PBE predicts that a neutral Li interstitial in HfZr3O8 (Amm2) (24-atom cell) has a M_tot per cell of 0.969 μB and a maximum site-projected spin moment of 0.165 μB. PBEsol predicts that a neutral Cu-site vacancy (VCu) in TlCuZrN2 (No. 115) (cell size N_atoms = 40) (remark: doubtful) has a M_tot per cell of 0.408 μB and a maximum site-projected spin moment of 0.019 μB. WC gives a Pb-on-Li substitution (PbLi) in NaCl-type lithium hydride (1 out of 27) (remark: doubtful) a M_tot per cell of 0.000 μB and a maximum site-projected spin moment of 0.000 μB. PBEsol0 predicts that a neutral Bi-site vacancy (VBi) in cubic lithium bismuthide (No. 225) (cell size N_atoms = 32) has a M_tot per cell of 1 μB and a maximum site-projected spin moment of 0.019 μB. r²SCAN gives a Ta-on-Hf substitution (TaHf) in t-hafnium oxide (-2% biaxial strain in the (001) plane, 1/8 doping) a M_tot per cell of 1 μB and a maximum site-projected spin moment of 0.728 μB. r²SCAN gives Ir substituting for Pd in CaPdBr6 (R-3) (1 in 4) a M_tot per cell of 1 μB and a maximum site-projected spin moment of 0.530 μB. HSE06 gives a Bi-on-Ge substitution (BiGe) in zinc-blende Si0.5Ge0.5 (No. 216) (1 out of 16) (remark: doubtful) a M_tot per cell of 0.001 μB and a maximum site-projected spin moment of 0.000 μB. PBE+D3(BJ) gives an As-on-S substitution (AsS) in 2H-molybdenum disulfide (No. 194) (25% As-doped, under +2% (0001) epitaxial strain) (remark: doubtful) a M_tot per cell of 0.357 μB and a maximum site-projected spin moment of 0.167 μB. B3LYP gives a neutral Sb-site vacancy (VSb) (site 2 of 3) in Al6PAs2Sb3 (No. 156) (cell size N_atoms = 48) (remark: doubtful) a M_tot per cell of 0.500 μB and a maximum site-projected spin moment of 0.036 μB. PBE+D3 gives a Sb-on-Ge substitution (SbGe) in Ge2SiN4 (No. 122) (1 out of 8) (remark: doubtful: the moment doesn't fit the electron count, so bands are partly filled on this k-mesh) a M_tot per cell of 0.626 μB and a maximum site-projected spin moment of 0.134 μB. r²SCAN predicts that a Zr-on-Sc substitution (ZrSc) in cryolite-type Na3ScCl6 (1 out of 4) has a M_tot per cell of 1 μB and a maximum site-projected spin moment of 0.567 μB. PBE predicts that a neutral O-site vacancy (VO) (site 2 of 2) in ordered NaTa0.5Nb0.5O3 (No. 146) (cell size N_atoms = 40) (remark: doubtful: the moment doesn't fit the electron count, so bands are partly filled on this k-mesh) has a M_tot per cell of 1.116 μB and a maximum site-projected spin moment of 0.127 μB. PBE+rVV10L predicts that a neutral N-site vacancy (VN) in ordered Ga0.25Al0.75N (No. 215) (cell size N_atoms = 32) has a M_tot per cell of 0.996 μB and a maximum site-projected spin moment of 0.160 μB. PBE+D3(BJ) predicts that a neutral S vacancy (next to 3 Hf) in HfSnS2Se2 (P3m1) (24-atom cell) (remark: doubtful: the moment doesn't fit the electron count, so bands are partly filled on this k-mesh) has a M_tot per cell of 1.543 μB and a maximum site-projected spin moment of 0.214 μB. PBE gives a Cd-on-Al substitution (CdAl) (site 1 of 2) in ordered Sc0.2In0.4Al0.4N (No. 160) (doped with 16.7% cadmium) (remark: doubtful: the moment doesn't fit the electron count, so bands are partly filled on this k-mesh) a M_tot per cell of 0.598 μB and a maximum site-projected spin moment of 0.097 μB. PBEsol gives a neutral Si-site vacancy (VSi) (next to 1 Ge and 3 Si) in ordered Ge0.25Si0.75 (No. 160) (cell size N_atoms = 28) (remark: doubtful: the moment doesn't fit the electron count, so bands are partly filled on this k-mesh) a M_tot per cell of 0.667 μB and a maximum site-projected spin moment of 0.034 μB.